DFT results

Task: estimate the WC result for UWN4 (P4/mmm) (remark: doubtful: it includes the strain energy of another functional's geometry).
Answer: mixing energy relative to UN2 and WN2 in the Fm-3m structure 76.32 meV/atom